DFT results

Formula; Space group; Case; Theory; Remark; Result
LiScTe4; P21/c; (001) surface, 3.5 Å film; PET-OMAD-S (machine-learned potential); -; surface energy 0.37 J/m2
TlIn₂I₃; -; two-dimensional crystal; DFT-LDA; -; ionization energy 4.89 eV
Ge2N2O; Cmc21; (010) surface, 11.7 Å film; PBE+D3(BJ); doubtful: it includes the strain energy of another functional's geometry; surface energy 1.62 J/m2
GeSn₃O₈; Immm; Cl replacing O (ClO) (site 3 of 3), 1 in 16; r2SCAN meta-GGA; -; substitution energy 4.36 eV
epsilon-Cu₃Sn; Pmmn; (100) face, 4.2 Å film; PW91; doubtful: it includes the strain energy of another functional's geometry; surface energy 0.68 J/m2
D019 MoCo₃; P6₃/mmc; (10-10) face, 13.3 Å film; DFT (PBE); -; "density of states within about 0.2 eV of the Fermi level 0.827 states/eV per atom; spin polarisation near the Fermi level -28.18 %; largest spin moment on one atom 1.424 μB"
KCu₃S₂; C2/m; (100) face, 13.2 Å film; DFT (PBEsol); -; electron affinity 3.17 eV
TiW; Cmmm; neutral Ti vacancy (VTi), 32-atom cell; DFT (PBE); -; "mean outward shift of the defect site's first shell of neighbours -0.134 Å; largest shift of a host atom 0.208 Å"
Bi₄Te₂Se; R-3m; (11-20) face, 4.4 Å film; DFT (PBEsol); -; work function 3.91 eV
CdZnSe₂; R3m; (11-20) face, 6.2 Å film; DFT (PBEsol); -; surface energy 0.37 J/m2
MgHg₄Te₅; F222; In replacing Hg (InHg) (site 1 of 2), 1 in 12; DFT (PBEsol); -; "lattice constant a 6.538 Å; lattice constant b 6.533 Å; lattice constant c 32.43 Å; mean distance from the doped site to its 4 nearest neighbours 2.840 Å; change in volume per atom 1.081 %"
TiCuAl₂; Pmn2₁; (100) face, 8.2 Å film; DFT-LDA; -; density of states within about 0.2 eV of the Fermi level 0.707 states/eV per atom
rutile germanium(IV) oxide; P4₂/mnm; (100) face, 6.7 Å film; DFT (PBE); -; electron affinity 6.30 eV
MgCdGa4O8; R3m; -; DFT (PBEsol); -; "density 5.901 g/cm³; mean distance to the nearest neighbour 1.954 Å; lattice constant a 6.003 Å; lattice constant c 14.71 Å; mean distance from Mg to its 4 nearest neighbours 2.048 Å; mean distance from Cd to its 4 nearest neighbours 2.086 Å"
rock-salt lead monotelluride; Fm-3m; neutral Pb self-interstitial (Pbᵢ), 32-atom cell; DFT (PBE); doubtful: the moment doesn't fit the electron count, so bands are partly filled on this k-mesh; "net spin moment of the cell 0.978 μB; largest spin moment on one atom 0.067 μB"
CoPtAuCu; Pmm2; (110) face, 6.7 Å film; DFT (PBEsol); -; largest spin moment on one atom 1.979 μB
W₂S₃Se; Cm; two-dimensional crystal, 2 layers; r2SCAN meta-GGA; doubtful; electron affinity 3.58 eV
Ta₂NbN₃; P3; -; DFT (PBEsol); -; "lattice constant a 5.186 Å; lattice constant c 5.791 Å"
hexagonal gallium mononitride; -; (10-10) face, 8.4 Å film; DFT-LDA; doubtful: it includes the strain energy of another functional's geometry; surface energy 1.81 J/m2
NbW3Se7S; Pm; -; GFN1-xTB (tight binding); doubtful: it relaxed to a cell whose proportions differ from the given one's by over 8%; calculated band gap 0.00 eV
silicon ditelluride (SiTe₂); I-42d; -; DFT (PBEsol); -; volume 32.1 Å³/atom
CdZnO₂; Pmc2₁; (010) face, 18.2 Å film; HSE06@PBE; -; electron affinity 5.40 eV
Ta2WMoN4; Cm; (010) surface, 4.6 Å film; DFT (PBEsol); -; surface energy 1.51 J/m2
Sb4Se3Te3; C2/m; (010) surface, 6.2 Å film; PBEsol+D3; -; ionization energy 4.66 eV